{"compound": "AcGaN", "space_group": "C2/m", "method": "r2SCAN+rVV10", "magnetization M [μB per atom]": 0.00}
{"compound": "Ir2HfAl", "space_group": "I4/mmm", "method": "DFT-r2SCAN", "magnetization M [μB per atom]": 0.00}
{"compound": "A15 trichromium silicide", "method": "DFT-r2SCAN", "magnetization M [μB per atom]": 0.00}
{"compound": "Na2PtHgBi2", "space_group": "I-42d", "method": "DFT-r2SCAN", "magnetization M [μB per atom]": 0.00}
{"compound": "MgBeAl2", "space_group": "Cmcm", "method": "DFT-r2SCAN", "magnetization M [μB per atom]": 0.00}
{"compound": "Rb2KRhF6", "space_group": "Fm-3m", "method": "DFT-PBE", "magnetization M [μB per atom]": 0.00}
{"compound": "BeFeGaO4", "space_group": "P2_1/m", "method": "r2SCAN+U", "magnetization M [μB per atom]": 0.00}
{"compound": "LaCoSi", "space_group": "P4/nmm", "method": "r2SCAN+rVV10", "remark": "the magnetic order is undecided", "magnetization M [μB per atom]": 0.00}
{"compound": "Ti2MnRh5B2", "space_group": "P4/mbm", "method": "DFT-PBEsol", "magnetization M [μB per atom]": 0.00}
{"compound": "Cs2AgMnCl6", "space_group": "P4/mmm", "method": "r2SCAN+U+rVV10", "magnetization M [μB per atom]": 0.40}
{"compound": "PtSi3P2", "space_group": "P1", "method": "DFT-r2SCAN", "magnetization M [μB per atom]": 0.00}
{"compound": "KSiBO4", "space_group": "R3", "method": "DFT-r2SCAN", "magnetization M [μB per atom]": 0.00}
{"compound": "YAg2BiSe4", "space_group": "P3m1", "method": "r2SCAN+rVV10", "magnetization M [μB per atom]": 0.00}
{"compound": "LaLuTeSe2", "space_group": "Cmcm", "method": "DFT-r2SCAN", "magnetization M [μB per atom]": 0.00}
{"compound": "RbAuCl3", "space_group": "P4_2/mnm", "method": "r2SCAN+rVV10", "magnetization M [μB per atom]": 0.00}
{"compound": "Li2YPd2As2", "space_group": "R-3m", "method": "DFT-r2SCAN", "magnetization M [μB per atom]": 0.00}
{"compound": "YCoSn", "space_group": "P-62m", "method": "DFT-PBE", "magnetization M [μB per atom]": 0.00}
{"compound": "NaZnP", "space_group": "F-43m", "method": "DFT-HSE06", "magnetization M [μB per atom]": 0.00}
{"compound": "CdMnV2O6", "space_group": "Pmma", "method": "PBE+U", "magnetization M [μB per atom]": 0.70}
{"compound": "GeTe (germanium(II) telluride)", "space_group": "P2_13", "method": "r2SCAN+D4", "magnetization M [μB per atom]": 0.00}
{"compound": "TiCu4Be", "space_group": "Cmc21", "method": "DFT-r2SCAN", "magnetization M [μB per atom]": 0.00}
{"compound": "Cs2Be3TeS3", "space_group": "Cc", "method": "r2SCAN+rVV10", "magnetization M [μB per atom]": 0.00}
{"compound": "Ta2Be2C3", "space_group": "P6_3/mmc", "method": "DFT-r2SCAN", "remark": "the magnetic order is undecided", "magnetization M [μB per atom]": 0.10}
{"compound": "Ta2ReB2", "space_group": "P4/mbm", "method": "DFT-PBE", "magnetization M [μB per atom]": 0.00}